[GGA-PBEsol] wurtzite CdTe (P63mc): θD from elastic constants = 158.8 K [experiment: CdTe (cubic, F-43m): Debye temperature 160 K]
[GGA-PBEsol] Ge2HfN4 (Cc): θD from elastic constants = 503.3 K
[GGA-PBE] NaSbTe2 (R-3m): θD from elastic constants = 187.2 K
[GGA-PBEsol] rhombohedral Ag₃Zn (R-3m, #166): θD from elastic constants = 246.4 K